First-principles data

Rb₂AgNbS₄, slab model of the (010) surface, about 14 Å thick, with O for the outermost S by PBEsol → calculated band gap 2.12 eV
SrIn₂Bi, slab model of the (100) surface, about 10 Å thick (on the ordered crystal's own axes), with Tl for the outermost In by r²SCAN (remark: doubtful) → density of states within about 0.2 eV of the Fermi level 0.346 states/eV per atom
AgAl (P2₁/m, #11) by r²SCAN-L → density of states within about 0.2 eV of the Fermi level 0.237 states/eV per atom
Ta₅Rh (Cmmm, #65), (010) surface plane, 13.6 Å film by PBEsol → density of states within about 0.2 eV of the Fermi level 0.964 states/eV per atom
indium phosphide (InP), (110) surface plane, 6.2 Å film by HSE12s → calculated band gap 1.21 eV [experiment: bulk InP (sphalerite, F-43m): band gap 1.35 eV (at Γ)]
Mg₂AgF₅ (Cmcm, #63), O dopant on a F site (OF) (site 3 of 3), 1 in 30 by PBEsol → substitution energy 2.76 eV
SrCuS₂ (Cmcm, #63), (001) surface plane, 9.0 Å film by r²SCAN → surface energy 0.59 J/m2
Mg₂Cd₂SeTe₃ (Amm2, #38) by PBEsol → formation energy -0.66 eV/atom
Si₂GeSn (Pmm2, #25), As dopant on a Sn site (AsSn) (next to 2 Ge and 2 Sn), 1 in 8 by LDA → density of states within about 0.4 eV of the Fermi level 0.158 states/eV per atom
ZrTi₂WC₄ (C2/m, #12) by PBEsol → density of states within about 0.4 eV of the Fermi level 0.309 states/eV per atom, shear modulus (Hill average) 203.7 GPa, Young's modulus (Hill average) 494.0 GPa, Poisson's ratio (Hill average) 0.213, longitudinal speed of sound in a polycrystal 8.250 km/s, transverse speed of sound in a polycrystal 4.983 km/s
ThCuAsO (P4/nmm, #129), (100) surface plane, 7.9 Å film by r²SCAN → surface energy 1.39 J/m2
NiGeO₃ (R3̄, #148), (0001) surface plane, 13.6 Å film by HSE06 → ionization potential 6.47 eV
Cu₂FeAlO₄ (P3̄m1, #164), (101̄0) surface plane, 12.2 Å film by HSE06 (remark: doubtful: this k-mesh is coarse for a metal) → ionization potential 5.60 eV
V4N2PAs (P-6m2) by PET-OMat-S (machine-learned potential) → shear modulus (Hill average) 82.12 GPa, Young's modulus (Hill average) 216.5 GPa, elastic constant C11 278.3 GPa, elastic constant C12 135.8 GPa, elastic constant C13 171.5 GPa, elastic constant C33 279.1 GPa
ZrTiNi4Te6 (Pm) by BEEF-vdW → density of states within about 0.4 eV of the Fermi level 0.867 states/eV per atom, energy of mixing from TiNi2Te3 and ZrNi2Te3 in the P21/m structure 2.053 meV/atom
Mg₂Cd₃Se₂Te₃ (Cm, #8) by r²SCAN → lattice constant a 14.85 Å, lattice constant b 4.481 Å, lattice constant c 10.95 Å